Calculated properties

indium gallium aluminum telluride InGa2Al3Te6, Cd atom occupying a Ga lattice site in a sheet, substituted fraction x = 1/6 | PBE (remark: doubtful) | ionization energy: 4.89 eV
scandium indium aluminum nitride ScInAl2N4 (No. 156), (11-20) surface plane, 6.6 Å thick layer | HSE06 | ionization energy: 5.43 eV
monoclinic InGaO3 (C2/m), (001) surface, 11.9 Å film | r2SCAN | ionization energy: 6.78 eV
(11-20) Al4As3Sb surface (No. 160), 4.1 Å thick layer | PBE | ionization energy: 5.49 eV